Calculated properties

bixbyite In2O3, Mo_{In}, charge +1, spin 1, on the In site with 6 O at a mean 2.19 Å, about C2 symmetry, nucleus: In with 6 O at 2.12 to 2.30 Å, 3.39 Å from the atom with the most spin, mean of 2 alike | DFT-HSE06 (remark: the isotropic part lacks core polarization) | A(¹¹⁵In) principal value (smallest in magnitude) 74.3 MHz | ¹¹⁵In A-tensor principal component (middle in magnitude) 74.4 MHz | ¹¹⁵In hyperfine A-tensor eigenvalue with the largest absolute value 78.3 MHz